First-principles data

Crystal  System  Method  Remark  Hf 4f7/2 binding energy shift relative to the substrate peak [eV]
amorphous HfO₂ with 6.7 F atoms/nm²  surface Hf atom (bonded to 5 O and F, and to F of the adsorbate; 3.2 Å below the adsorbate-free surface's top heavy atom) beside reacted HF (split into F (on Hf) and H (on O)), adsorption density 0.84 nm⁻²  HSE06 ΔSCF on r2SCAN+rVV10 geometries  its lab check passed, but had no case like this; one small patch, and a learned potential made the glass; the surface is metastable, as it has a lower form; other products may be lower; less sure for a transition metal in a compound  0.52